Computed values

| Crystal | Case | Theory | Remark | Bond dissociation energy (BDE) at 0 K [eV] |
|---|---|---|---|---|
| RhCl(OH) + Cl channel of gas-phase RhCl2(OH) dissociation | - | CCSD(T)//ωB97X-D3(BJ) | not checked against measurements; some of this molecule's thresholds have a large triples correction; a ground state's spin is unsure | 2.40 |
| gas-phase dissociation PhCOOH → Ph + HOCO | parent molecule: benzoic acid | B2GP-PLYP-D3(BJ)//ωB97X-D3(BJ) | not checked against measurements | 4.62 |
| gas-phase dissociation MoO2(OMe) → MoO(OMe) + O | - | PBE0-D3(BJ)//ωB97X-D3(BJ) | not checked against measurements | 6.11 |
| the gas-phase dissociation GeH2(OMe) → GeH(OMe) + H | - | ωB97M-V//ωB97X-D3(BJ) | not checked against measurements | 1.69 |